compound, space group, case, theory, result
Sc2GeO5, P2_1/c, -, r2SCAN, magnetic moment 0.00 μB/atom
MgBeGe2As4, I-4, -, "AMSET without the carriers' screening of phonons (r2SCAN's bands fitted to HSE06's, with spin-orbit coupling)", mobility of holes at 900 K by AMSET 64 cm²/(V s); peak power factor with holes at 900 K by AMSET 48.3 μW/(cm K²); Seebeck coefficient with 10¹⁹ holes per cm³ at 900 K by AMSET 444 μV/K; peak figure of merit with holes at 900 K for an assumed lattice 1.79; mobility of holes at 900 K by AMSET along the second-best axis 64 cm²/(V s); rate at which polar phonons scatter holes in the pure crystal at 900 K 41.4 per ps
GaGeO3, P-31m, "temperature: 300, mass of: Ga, mass: 280.0", "Boltzmann equation in r2SCAN, with Ga's mass set to 280", "share of the lattice thermal conductivity that is tunnelling between modes at 300 K by the Boltzmann equation in r2SCAN, with one element's mass changed 1.42 %; share of the heat-carrying phonons' scattering that is by four-phonon collisions at 300 K by the Boltzmann equation in r2SCAN, with one element's mass changed 4.1 %; free path beyond which half of the heat is carried at 300 K by the Boltzmann equation in r2SCAN, with one element's mass changed 437.8 nm; lattice thermal conductivity along a at 300 K by the Boltzmann equation in r2SCAN, with one element's mass changed 23.61 W/(m K); lattice thermal conductivity along b at 300 K by the Boltzmann equation in r2SCAN, with one element's mass changed 23.61 W/(m K); lattice thermal conductivity along c at 300 K by the Boltzmann equation in r2SCAN, with one element's mass changed 16.01 W/(m K)"
Sc3PdGa3, Cmcm, -, r2SCAN, magnetic moment 0.00 μB/atom
PmHg2Te, Cmcm, (101) slab, r2SCAN+rVV10, surface energy 0.72 J/m2
Bi3Mo2SbO12, P1, -, strained cells' stresses (r2SCAN), "longitudinal modulus, as AMSET was given it 98 GPa"
Ag2GaAlO4, P-3m1, -, HSE06, theoretical band gap 2.45 eV
ZrGeTe3, Pnma, start: HSE06, G₀W₀@HSE06, least direct gap by G0W0 from HSE06 0.38 eV; excess of the least direct gap over the band gap by G0W0 from HSE06 0.00 eV
La3Se4, I-43d, -, PBEsol, density 6.79 g/cm³; energy above competing phases -9 meV/atom; states at Fermi level 0.92 per eV per atom
Ti3MnB4, Pmmm, -, r2SCAN, volume 9.7 Å³/atom
TaNbO4, I4_1, -, r2SCAN, shear modulus 92 GPa; Young's modulus 244 GPa
RbCuHfSe3, P2_1/m, -, r2SCAN, bulk modulus 35 GPa
La6Ir2O, P2_1/c, -, r2SCAN, shear modulus 20 GPa; Young's modulus 52 GPa
CsAuCl4 (cesium tetrachloroaurate), C2/c, -, HSE06, theoretical band gap 3.06 eV
Pd2Se, Pnma, -, "r2SCAN, intrinsic part, bands filled at 300 K", spin Hall conductivity in r2SCAN with the spin along its own flow 136 ħ/e S/cm; spin Hall conductivity in r2SCAN 570 ħ/e S/cm
ZnSb2, I4_122, "temperature: 300, mass of: Zn, mass: 112.4", "Boltzmann equation in r2SCAN+rVV10, with Zn's mass set to 112.4", "mean width of the phonons, as a share of their frequency, at 300 K by the Boltzmann equation in r2SCAN, with one element's mass changed 3.70 %; share of the lattice thermal conductivity that is tunnelling between modes at 300 K by the Boltzmann equation in r2SCAN, with one element's mass changed 4.79 %; share of the heat-carrying phonons' scattering that is by four-phonon collisions at 300 K by the Boltzmann equation in r2SCAN, with one element's mass changed 10.4 %; free path beyond which half of the heat is carried at 300 K by the Boltzmann equation in r2SCAN, with one element's mass changed 43.8 nm"